DFT results

- pristine ($\bar{1}$11) facet of m-ZrO$_{2}$, surface Zr atom (bonded to 6 O, and to F and C of the adsorbate; 1.2 Å below the adsorbate-free surface's top heavy atom) beside reacted hexafluorobutadiene (split into C4F4 (on O and Zr) and 2 × F (on Zr)), coverage 0.75 per nm²: r2SCAN+rVV10 (remark: other products may be lower) shortest bond length Zr-O 2.03 Å, longest bond length Zr-O 2.44 Å, bond length Zr-F (to the adsorbate) 2.10 Å, bond length Zr-C (to the adsorbate) 2.44 Å